According to HSE06 (partly with r²SCAN force constants) + T-matrix, a Ga atom occupying a B lattice site (Ga_{B}) in c-boron nitride (charge-neutral) (remark: not checked against measurements) has a lowest-lying phonon scattering resonance frequency, phase-shift derived, sharp or broad of 7.4 THz.

According to HISS, an O vacancy with added H near the interface of orthorhombic Hf0.5Zr0.5O2(100) on amorphous SiO2 (0.7 Å into the orthorhombic Hf0.5Zr0.5O2 from interface 1) (remark: one site in one model; the defect moves or rebonds away from this site; the passivant doesn't stay bonded at the defect; its depth differs with its charge; not checked against measurements) has a H binding energy at fixed charge state q = +2 (free-atom reference, positive = bound) of 0.58 eV.

According to DFT-r2SCAN, an O atom (bonded to 1 In and 3 Zn; 2.57 Å from the defect) at interstitial H (charge +1; as a hydroxyl; nearest metals Zn at 2.4 Å, Zn at 2.6 Å, Zn at 2.6 Å, Zn at 2.8 Å and Zn at 2.9 Å) in amorphous indium zinc oxide with an atomic In:Zn ratio of 1:5 (remark: not checked against measurements; a learned potential made the glass; includes a lasting rearrangement of the glass; without the cell's charged background, about 0.2 eV higher per unit of positive charge; with the core hole its sign may differ) has an initial-state O 1s core-level shift (CLS) from the mean O binding energy in the defect-free film of 0.03 eV and an initial-state oxygen 1s core-electron binding energy minus that of the same atom without the defect of -0.10 eV.

According to LC-ωPBE-D3(BJ)/SMD//B3LYP-D4, aqueous Ge-Si scission with HF2⁻ as the etching species (Ge(SiH3)(OH)2-SiH3 cluster for SiGe) (associative attack at 1 molar etchant, with 6 more water molecules included explicitly) (remark: this method missed its lab check) has a reactant-complex free energy at 25 °C, referenced to the free reactants of 15.4 kJ mol⁻¹, a free-energy difference at 25 °C (first intermediate, an adduct, minus separated reactants) of 38.3 kJ mol⁻¹, a ΔG‡(TS2) with respect to the separated reactants for Ge–Si bond scission at 25 °C of 148.2 kJ mol⁻¹, a ΔG of the second intermediate vs. separated reactants (bond broken, new group bound to the center, 25 °C) of 140.4 kJ mol⁻¹, a Gibbs energy ΔG of transition state 3 (involving 2 hydrogen transfers) at 25 °C referenced to the reactants at infinite separation of 145.7 kJ mol⁻¹ and a free energy of the product complex with respect to the isolated reactants at 25 °C of -0.5 kJ mol⁻¹.

At the DFT-r2SCAN level, an N vacancy decorated with 2 H atoms in the interfacial region of Al2SiO5 on GaN(0001) (Ga-face GaN(0001)/Al2SiO5, interface no. 1, 1.5 Å on the GaN side) (remark: one site in one model; a metastable level in HSE06; the passivant doesn't stay bonded at the defect; the defect moves or rebonds away from this site; includes a wider rearrangement of the stack; the same calculation in HSE06 missed its lab check) shows a +4/+3 trap level above the GaN valence band edge of 0.54 eV.

At the optB88-vdW//rev-vdW-DF2 level, HCO on the methylcyclopentadienyl-modified Ir(211) slab (initial MeCp surface density 1.6 per nm²) (in-plane cell area 1.82 nm²) (remark: the same calculation in rev-vdW-DF2 missed its lab check on clean surfaces) shows a formation energy relative to CH4(g), H2O(g) and H2(g) of 0.59 eV.

According to DFT (LDA), KNbO3 (perovskite) (biaxially strained (110) film, ε = 0%, space group R3m, pseudo-cubic frame with a ≤ b) (remark: the same calculation in PBEsol on the r2SCAN+rVV10 structure missed its lab check; one mode may be slightly unstable) has an electronic contribution to the permittivity along a of 5.78, an optical dielectric constant along the b axis of 5.78 and an optical permittivity ε∞ along c of 5.78.

According to DFT-HSE06, C on O's site next to Mg on Ga's site in β-Ga2O3 (C2/m) (charge 0, spin 1/2, on the O site with 3 Ga at a mean 1.91 Å and the Ga site with 6 O at a mean 2.00 Å, about C1 symmetry, nucleus: Ga with 6 O at 1.89 to 2.09 Å, 4.47 Å from the atom with the most spin) has a CQ(⁶⁹Ga) of -11.2 MHz, a nuclear quadrupole coupling asymmetry η of 0.78, a Voronoi spin population of the atom of 0.002 electrons, a PAW-sphere s spin population of the atom of 0.001 electrons, a p-projected spin magnetization within the atom's PAW sphere of 0.001 electrons and a d-projected spin magnetization within the atom's PAW sphere of 0.001 electrons.

At the spin-polarized r²SCAN+rVV10 on geometries relaxed without spin level, a shorted capacitor of wurtzite Al0.67Sc0.33N (0001) on Pt(111) and under W(110) (8 cation planes thick, ordered alloy with zigzag chains of the rarer cation, fcc Pt and bcc W strained to fit the film, abrupt single-domain model, polarized away from the top interface) (remark: the same calculation in HSE06 missed its lab check; an electrode reconstructed) shows an electron SBH at the interface on the tail side of the polarization vector of 1.02 eV, an electron barrier height for polarization directed toward the interface of 2.22 eV, a hole Schottky barrier height with polarization pointing away from the interface of 2.38 eV and a Φp (P pointing toward the interface) of 1.18 eV.

At the RPBE level, a 2-ML-thick W film grown pseudomorphically on Ru(0001) (remark: the added element's arrangement is assumed) shows an electron work function of 5.19 eV.

At the ωB97M-V/C-PCM//B3LYP-D4 with no outer waters level, the aqueous equilibrium [Ce(H2O)8]³⁺ + C4H2O4²⁻ ⇌ [Ce(C4H2O4)(H2O)8]⁺ (ligand, in any protonation state: maleate) (remark: the same calculation in ωB97M-V/SMD missed its lab check) shows a log K for binding at 25 °C of 24.4.

According to optB88-vdW on rev-vdW-DF2 geometries, an ordered monolayer of the thiol C6H6S (R-SH → RS* + ½ H2, R = phenyl) on clean (100) facet of TiC (coverage 4.29 molecules nm⁻², 2 per surface cell) (remark: this kind of calculation missed its lab check; such changes were mostly too negative; noisy by about 0.05 eV) has a Φ_coated − Φ_uncoated of -0.75 eV.

At the DFT-r2SCAN level, P on Si's site near Si on Ti's site in TiSi (Pnma) (remark: not checked against measurements) shows a formation energy relative to that of off-center P on Ti's site of -0.06 eV.

According to PBEsol on HSE06 geometries, a Mo atom occupying a Sn lattice site (Mo_{Sn}) in rutile tin(IV) oxide (P4_2/mnm) (charge +1, spin 1/2, about D2h symmetry, nucleus: O with 1 Mo at 1.95 Å and 2 Sn at 2.15 Å, 1.95 Å from the atom with the most spin, mean of 2 alike) has an isotropic ¹⁷O hyperfine constant A_iso of -0.74 MHz, an axial component of the ¹⁷O hyperfine tensor, (A∥ − A_iso)/2 of 1.44 MHz, a quadrupolar coupling constant χ of oxygen-17 of 3.45 MHz and a Voronoi spin population of the atom of -0.006 electrons.

According to PW6B95-D3(BJ)//ωB97X-D3(BJ), the formation of CoCl and SiCl4 from CoCl2 and SiCl3 via gas-phase abstraction (remark: the same calculation in ωB97M-V missed its lab check on transition metals' reaction enthalpies) has a ΔHr(T = 298 K) of -55.3 kJ mol⁻¹.

According to HSE06 on r²SCAN geometries, P-site-doped GaP (F-43m) with 7.7×10²⁰ Si atoms per cm³ (3.12% of that sublattice) (periodically doped with neutral impurities, r2SCAN cell parameters from before doping, excluding SOC) (remark: this method missed its lab check) has a computed carrier-induced bandgap shift at matched hole density (undoped host, uniform neutralising background) of 0.001 eV, a hole optical mass in the jellium-doped pure host at equal carrier density of 0.449 m₀ and a ħω_p (unscreened, undoped host with jellium background, equal hole density) of 1.54 eV.

According to ωB97M-V//ωB97X-D3(BJ), the gas-phase dissociative ionization e⁻ + Co(CO)2(NO)(NMe3) → Co(CO)2(NMe3)⁺ + NO + 2 e⁻ (remark: not checked against measurements; spin-contaminated) has an Eth (thermochemical, 0 K) of 7.30 eV.

According to optB86b-vdW on r²SCAN geometries, Pt on Ru's site in Ru2Al3 (I4/mmm) (remark: not checked against measurements) has a dissolution energy of Pt with elemental bulk Pt and Ru as reference states of -0.88 eV.

According to r²SCAN-D4/SMD//B3LYP-D4, the aqueous cleavage of the B-N bond of B(NH2)(OH)-NHB(NH2)2 (a cluster model of boron nitride) by water (3 further explicit waters, in pure water, associative path) (remark: this method missed its lab check) has a reactant-complex free energy at 25 °C, referenced to the free reactants of 8.6 kJ mol⁻¹, a free-energy difference at 25 °C (first intermediate, an adduct, minus separated reactants) of 67.4 kJ mol⁻¹, a ΔG(TS2, 3 H transfers) vs. separated reactants at 25 °C of 65.2 kJ mol⁻¹, a G(INT2, adduct) − G(separated reactants) at 25 °C of 4.6 kJ mol⁻¹, a Gibbs free energy of the third intermediate (adduct) relative to the separated reactants at 25 °C of 19.9 kJ mol⁻¹ and a Gibbs free energy change at 25 °C from the separated reactants to transition state 4 (H-transfer step) of 18.5 kJ mol⁻¹.

According to HSE06 on r²SCAN geometries, a Ga atom (bonded to 4 O; 3.41 Å from the defect) at interstitial H (charge +1; as a hydroxyl; nearest metals Zn at 2.5 Å, In at 2.7 Å, Zn at 3.0 Å, Zn at 3.1 Å and Ga at 3.4 Å) in a-InGaZnO4 at a low density of 5.24 g/cm³ (remark: such values missed their lab check; a learned potential made the glass; includes a lasting rearrangement of the glass) has a ⁷¹Ga quadrupolar coupling constant C_Q of -13.7 MHz.

At the harmonic transition-state theory on rev-vdW-DF2 level, the reaction RuCl4* + H* → RuCl3* + HCl* on Ru/Si-terminated CsCl-type RuSi(110) precovered with 12.3 H per nm² (in-plane cell area 0.97 nm²) (remark: this method missed its lab check on clean surfaces' barriers; the surface itself rearranges; the layer rearranges into a higher form than its reference, and a lower one may exist; may be too fast, as any rise to the separated fragments isn't counted) shows a log10 of the forward rate constant in s⁻¹ at 200 °C, per site at unit coverages of 8.6, a log10 of the forward rate constant in s⁻¹ at 300 °C, per site at unit coverages of 9.5 and a log10 of the forward rate constant in s⁻¹ at 400 °C, per site at unit coverages of 10.2.

According to BEEF-vdW on rev-vdW-DF2 geometries, an ordered monolayer of the amine C6H7N (R-NH2 → RNH2*, R = phenyl) on bare (0001)-oriented titanium surface (coverage 3.37 molecules nm⁻², 1 per surface cell) (remark: not checked against measurements; r2SCAN+rVV10's magnetism here may be an artefact) has a work function of the surface without the monolayer of 4.53 eV.

At the DFT (LDA) level, a bilayer of GaSe-type GaInS2 (S-In-Ga-S from the bottom) on GaSe in AbbA BaaB stacking (sites lettered from the bottom, anions in capitals, strained to a common lattice) (remark: not checked against measurements) shows an interlayer distance between facing atomic planes of 3.024 Å, a potential step ΔV (upper minus lower vacuum) of 279.7 mV, an interlayer shear phonon frequency with the layers treated as rigid of 14.0 cm⁻¹ and a rigid-layer breathing mode frequency of 27.7 cm⁻¹.

According to DFT-r2SCAN, an O atom (bonded to 2 In and 1 Ga at 1.86 to 2.12 Å) in a-InGaZnO (In:Ga:Zn = 10:1:1) (melt-quench model no. 7, without defects) (remark: such values missed their lab check; a learned potential made the glass) has a ¹⁷O quadrupole coupling C_Q (eQV_zz/h) of 6.05 MHz and an asymmetry parameter of the nuclear quadrupole interaction of 0.36.

According to RPBE//rev-vdW-DF2, the reaction cyclo[CCHCHCHCH]* → cyclo[CCCHCHCH]* + H* on Mo/N-terminated β-Mo2N(001) has an activation energy (Ea) relative to the adsorbed reactant state of 0.56 eV.

At the PBEsol on HSE06 geometries level, a Hf atom occupying an Al lattice site paired with a Hf atom occupying an Al lattice site (Hf_{Al}–Hf_{Al}) in w-aluminium nitride (charge -1, spin 1/2, about Cs symmetry, nucleus: Al with 4 N at 1.85 to 1.91 Å, 3.34 Å from the atom with the most spin, mean of 2 alike) (remark: the isotropic part lacks core polarization) shows an isotropic hyperfine parameter a for ²⁷Al of 5.29 MHz and a ²⁷Al dipolar hyperfine coupling b (A∥ = a_iso + 2b) of 0.37 MHz.

According to RPBE, IrSi (Pnma) (MnP-type structure, axes b < a < c, in shear on (100) along [010], other stresses relaxed) has a Cauchy shear stress at 21% shear strain of 8.01 GPa and a Cauchy shear stress at 24.5% shear strain of 7.85 GPa.

At the ωB97M-V/C-PCM//B3LYP-D4 level, the aqueous cleavage of the Al-Sb bond of Al(OH)2(H2O)-SbH2 (a cluster model of AlSb) by H3PO4 (3 further explicit waters, etchant at 1 mol/L, an alternative to the lowest path found, a path on which the metal first binds the new group) (remark: this method missed its lab check; the metal has fewer neighbors than in many solids, so may react far more easily than its film; the metal may hold too few waters; ωB97M-V's barriers on metals are below measured ones) shows an effective activation Gibbs energy at 25 °C (maximum rise above the lowest preceding minimum, reactants included) of 41.7 kJ mol⁻¹.

According to HSE06 on r²SCAN geometries, an O atom (bonded to 4 Zn at 1.95 to 2.02 Å) (the lower in coupling of 2 such) in amorphous gallium zinc oxide with an atomic Ga:Zn ratio of 1:5 (melt-quench model no. 3, without defects) (remark: such values missed their lab check; a learned potential made the glass) has a ¹⁷O quadrupole coupling C_Q (eQV_zz/h) of 2.13 MHz.

According to DFT-r2SCAN, an O atom (bonded to 3 In and 1 Zn; 3.98 Å from the defect) at interstitial H (charge +1; as a hydroxyl; nearest metals Ga at 2.4 Å, In at 2.5 Å, Ga at 2.5 Å, Ga at 2.8 Å and Ga at 3.0 Å) in a-InGaZnO (In:Ga:Zn = 2:3:1) (remark: such values missed their lab check; a learned potential made the glass; includes a lasting rearrangement of the glass) has a ¹⁷O quadrupole coupling C_Q (eQV_zz/h) of 2.90 MHz and an asymmetry parameter of the nuclear quadrupole interaction of 0.54.

At the RPBE//rev-vdW-DF2 level, Zr(C2H4)Cl3(ads) → ZrCl3(ads) + C2H4(ads) on Al-terminated ZrAl3-type ZrAl3(110) (remark: this method puts whole depositions too far uphill) shows a reaction energy at infinite separation of the adsorbed species of 0.35 eV.

According to PBEsol ΔSCF on r²SCAN+rVV10 geometries, a surface Cu atom (bonded to H and O; 0.8 Å below the adsorbate-free surface's top heavy atom) beside reacted trisilylamine (split into H8NSi3 (on Cu and O) and H (on Cu)) on bare (111) face of Cu2O (at a coverage of 0.81/nm²) (remark: its lab check passed, but had no case like this; another termination may be more stable; the surface is metastable, as it has a lower form; its calibration, in a metal, may not carry over; other products may be lower; less sure for a transition metal in a compound) has a binding energy Eb of the copper 2p3/2 level with respect to the vacuum level of the surface without adsorbates (calibrated to one measured line) of 937.52 eV.